We ran r²SCAN on zirconium titanium vanadium oxide (ZrTiVO) in Immm and found that its computed bandgap is 0.00 eV.
When GeN2Sr in I-42d is calculated with HSE06, the computed bandgap is 3.95 eV.
We ran BLYP on NiPtH6 in R-3 and found that its computed bandgap is 0.00 eV.
We ran PBEsol on cobalt monosilicide in C2/m (remark: doubtful: it relaxed to a cell whose proportions differ from the given one's by over 8%) and found that its computed bandgap is 0.00 eV.